DFT results

compound	space group	case	method	theoretical band-gap energy [eV]
Mn$_4$AlC$_2$As	#187	spins ferromagnetic	HSE06	0.00
BaAu$_4$Bi$_4$	#87	on the lattice of CaAu4Bi4	LDA	0.00